Computed values

clean Si(100)-p(2×2) with buckled dimers, band of the Si-N stretch of N bonded to two C and Si (mixed with the N-C stretch of CH3 bonded to N; one mode per cell) at the reacting site after the step Hf(NEtMe)4 → Hf(NEtMe)3* + NEtMe*, A_cell = 1.2 nm² / r2SCAN+rVV10 (remark: the product may have lower forms) / mean bond distance of the stretching bonds: 1.742 Å / Cartesian force constant of the bonded pair projected onto the bond axis: 18.8 eV/Å² / contribution of the assigned motion to the band: 47 %
Q³ α-cristobalite SiO2(101) surface (4.9 SiOH nm⁻²), band of the Si-O stretch of OH bonded to Si (mixed with the bend of OH bonded to Si; motion of the slab's own bonds; 8 modes per cell) at the reacting site before the step O-H* + HfI4 → O-HfI3* + HI, A_cell = 1.6 nm² / HSE06-D3(BJ) / mean bond distance of the stretching bonds: 1.627 Å
hydroxylated m-HfO2(001) surface at a bridging OH coverage of 7.6 nm⁻², band of the antisymmetric Hf-O stretch of O bonded to three Hf (mixed with the bend of OH bonded to three Hf; antisymmetric Hf-O stretch of OH bonded to two Hf; the 2nd highest in wavenumber of 3 such; one mode per cell) at the reacting site after the step O-H* + HfCl4 → O-HfCl3* + HCl, A_cell = 1.1 nm² / r2SCAN+rVV10 (remark: the product may have lower forms) / mean bond distance of the stretching bonds: 2.043 Å / Cartesian force constant of the bonded pair projected onto the bond axis: 9.8 eV/Å²
a-InGaZnO4 with 6.9 surface OH sites per nm², band of the symmetric Si-Cl stretch of Cl bonded to Si (the 2nd highest in wavenumber of 3 such; one mode per cell) at the reacting site before the step O-Si(SiCl3)Cl2* + H2O → O-Si(SiCl3)Cl(OH)* + HCl (earlier: Si2Cl6 binds at O-H and loses Cl as HCl; SiCl3 = trichlorosilyl), A_cell = 1.2 nm² / r2SCAN+rVV10 (remark: one small patch, and a learned potential made the glass) / mean bond distance of the stretching bonds: 2.056 Å / Cartesian force constant of the bonded pair projected onto the bond axis: 13.9 eV/Å²
NH2/NH-terminated β-Si3N4(0001) (6.0 NH2 nm⁻², 6.0 NH nm⁻²), band of the free N-H stretch of hydrogen-bonded NH2 bonded to Si (the higher in wavenumber of 2 such; one mode per cell) at the reacting site after the step N-HfCl(NH2)2* + NH3 → N-Hf(NH2)3* + HCl (earlier: HfCl4 binds at N-H and loses Cl as HCl, then NH3 replaces the grafted group's Cl with NH2, releasing HCl (twice)), A_cell = 1.5 nm² / rev-vdW-DF2 (remark: the product may have lower forms) / mean bond distance of the stretching bonds: 1.022 Å
hydroxylated α-Al2O3(0001), with 15.3 bridging OH per nm², band of the antisymmetric Si-C stretch of CH3 bonded to Si (mixed with the Al-O stretch of OH bonded to two Al; rock of CH3 bonded to Si; 2 modes per cell) at the reacting site before the step O-SiMe3* + TiCl4 → O-TiCl3* + SiMe3Cl (earlier: SiMe3(NMe2) binds at O-H and loses NMe2 as HNMe2), 1.4 nm² cell / rev-vdW-DF2 / mean bond distance of the stretching bonds: 1.893 Å
bare Ru(0001), band of the symmetric C-H stretch of CH3 bonded to C (2 modes per cell) at the reacting site after the step ZnEt2 → ZnEt* + Et*, 1.0 nm² cell / PBEsol (remark: the product may have lower forms) / mean bond distance of the stretching bonds: 1.106 Å
Rh(111) with no preadsorbed species, band of the symmetric Co-C stretch of CH bonded to two C and Co (one mode per cell) at the reacting site after the step CoCp(CO)2 → Co(C5H5)(CO)* + CO*, A_cell = 1.0 nm² / PBEsol (remark: the product may have lower forms) / mean bond distance of the stretching bonds: 2.046 Å
hydroxylated (010) β-Ga2O3 (OH coverage: 5.8 nm⁻² terminal, 5.8 nm⁻² bridging), band of the Ga-O stretch of OH bonded to Ga (mixed with the antisymmetric Ga-O stretch of OH bonded to two Ga; the 3rd highest in wavenumber of 3 such; 2 modes per cell), A_cell = 1.4 nm² / r2SCAN+rVV10 / mean bond distance of the stretching bonds: 1.900 Å
(10-10) surface of AlN with one NH2 group bonded to each outermost aluminum and one hydrogen atom to each outermost nitrogen, band of the antisymmetric Al-N stretch of NH bonded to three Al (9 modes per cell), A_cell = 0.9 nm² / PBEsol / mean bond distance of the stretching bonds: 1.894 Å